Lithium diffusing interstitially in tungsten disilicide (#139) was studied in optB86b-vdW on r2SCAN geometries (remark: not checked against measurements), where its in-plane migration barrier, (001) plane equals 2.16 eV and its upper-bound activation energy for migration in three dimensions equals 3.02 eV. Within RPBE, Ag migration by the vacancy mechanism in rock-salt TiN (Fm-3m) (path: the lowest for long-range travel, on Ti's site, paired with a vacancy of Ti) (remark: not checked against measurements) is found to have a migration barrier Em of 3.06 eV. Within PBEsol, diffusion of zinc-site titanium via zinc vacancies in zinc oxide (path: the lowest for long-range travel within one plane, charge 0) (remark: not checked against measurements) is found to have a migration barrier Em of 1.37 eV. Within RPBE, Nb–Si vacancy pair in niobium disilicide (#180) (remark: the same calculation in r2SCAN missed its lab check on diffusion in compounds; a lower path may exist) is found to have an activation energy for migration within the ab plane of 2.33 eV, an activation energy for diffusion in the basal plane (formation + migration), stoichiometric crystal at 300 °C of 6.58 eV, a migration energy along the c axis of 2.33 eV and an Ea of diffusion along [001], formation energy included, stoichiometric material at 300 °C of 6.58 eV.